HSE predicts that Nb2GaC MAX phase (biaxial ε∥ = +2.4%, (11-20) plane) has a lowest zone-center optical phonon frequency (negative if imaginary) of 75.97 cm-1.